DFT results

CeTh2O6 [#71] / DFT (r2SCAN) / longest center-to-vertex distance in the Ce coordination polyhedron: 2.390 Å
Al2CoRu [#225], under uniaxial strain of -2.4% in the [111] direction, other dimensions fixed / DFT (PBEsol) / calculated bandgap: 0.00 eV
PdCo3 [#44], magnetic ordering: ferromagnetic / LAK / N(E) within ~0.4 eV of EF: 0.774 states/eV per atom / spin polarization near the Fermi level: -69.49 % / highest spin moment of any atom: 2.055 μB
LaCa3Ge8 [#115] / DFT (PBE) / ΔHf: -0.47 eV/atom
IrRuO4 [#113] / DFT (PBEsol) / cell volume per atom: 10.4 A^3/atom
Li2NbBiO6 [R3] / GW (G₀W₀@PBE) / calculated bandgap: 2.72 eV
AlTi6BSb [#174] / PET-OMat-S (machine-learned potential) / compression modulus: 121 GPa
NbTa5N6 [#8], -3% [010] uniaxial strain / DFT (PBE) (remark: doubtful) / N(E) within ~0.4 eV of EF: 0.111 states/eV per atom